Computed values

1. monoclinic Ni3Pt2 [P2_1/m]: r2SCAN net magnetization 0.60 μB per atom
2. Sc3Hf3TaN8 [R-3m]: r2SCAN 3d orbital population per Sc atom (occupied states) 1.5, normalized first moment of the occupied Sc 3d projected density of states about EF -4.03 eV, 5d orbital population per Hf atom (occupied states) 2.1, normalized first moment of the occupied Hf 5d projected density of states about EF -4.76 eV, 5d orbital population per Ta atom (occupied states) 2.7, normalized first moment of the occupied Ta 5d projected density of states about EF -5.40 eV
3. rhombohedral La8As3Te4Se [R-3m]: r²SCAN+rVV10 Se 4p partial density of states at the Fermi level per eV per Se atom 0.037
4. orthorhombic AgP4N7 [Pmn2_1]: r²SCAN shifted to the HSE06 gap n∞ 2.03, high-frequency dielectric constant 4.11, optical constant n at 589 nm 2.06, Δn (long-wavelength limit) 0.043, birefringence Δn at 589 nm 0.046, Abbe no. 41
5. tetragonal Nb4MoSn2Si [I4/mcm]: r2SCAN N(EF) 0.65 per eV per atom
6. Y3PdAg2 [P4/mmm]: r2SCAN Y 4d partial density of states at the Fermi level per eV per Y atom 0.85, Pd 4d partial density of states at the Fermi level per eV per Pd atom 0.22, Ag 4d partial density of states at the Fermi level per eV per Ag atom 0.070
7. orthorhombic YbBr2 [Pnnm]: r²SCAN shifted to the HSE06 gap + spin-orbit coupling calculated blueshift of the absorption onset from the bandgap 0.03 eV, direct-transition absorption onset at α = 10 × 10⁴ cm⁻¹ 3.14 eV, absorption coefficient at 589 nm from direct transitions 0.00 per μm, ideal solar conversion efficiency of a 0.5 micron thick PV cell without phonon-assisted absorption 9.5 %
8. monoclinic RbFe2AuI8 [C2/m]: r²SCAN+U+rVV10 energy above hull (E_hull) 122 meV/atom, crystallographic density Dx 4.81 g/cm^3, energy of formation including the spin-orbit interaction -0.395 eV atom⁻¹
9. rhombohedral MnIn2HfO6 [R3]: HSE06 calculated energy band gap 2.63 eV
10. La6As3TeSe2 [C2/m]: r²SCAN+rVV10 average net Bader charge per La atom 1.60 e, average net Bader charge per As atom -1.79 e, average net Bader charge per Te atom -1.36 e, average net Bader charge per Se atom -1.44 e
11. Sc3Pd4Ge2Si2 [Immm]: r2SCAN Vzz at the Pd nucleus -3.98 ×10²¹ V/m², Pd-site field-gradient asymmetry parameter 0.11, magnitude of CQ(Pd) 63.6 MHz, highest nuclear quadrupole resonance frequency of palladium 19.0 MHz, Vzz at the Ge nucleus 10.1 ×10²¹ V/m², Ge-site field-gradient asymmetry parameter 0.11
12. monoclinic Rb2Nb2P2S11 [P2_1/m]: r²SCAN+rVV10 electron effective mass along the b axis 2.1 m_e, effective electron mass at 7° to the a direction 2.7 m_e, electron mass 7° off the ab-plane normal 14 m_e
13. hexagonal La23Mg4Ni7 [P6_3mc]: r2SCAN average net Bader charge per La atom 0.61 e, average net Bader charge per Mg atom -0.62 e, average net Bader charge per Ni atom -1.66 e
14. tetragonal Cs2Rb5Au3O2 [I4/mmm]: r2SCAN ΔHf -0.71 eV atom⁻¹
15. Ir2S3 [Pbcn]: r2SCAN elastic modulus c44 139 GPa, elastic modulus c55 86.0 GPa, elastic modulus c66 97.7 GPa
16. Ag3AuIn3O8 [P-1]: r²SCAN shifted to the HSE06 gap n∞ 2.39, high-frequency dielectric constant 5.72, optical constant n at 589 nm 2.29, Δn (long-wavelength limit) 0.329, birefringence Δn at 589 nm 0.361, direct-transition absorption onset at α = 1 × 10⁴ cm⁻¹ 1.46 eV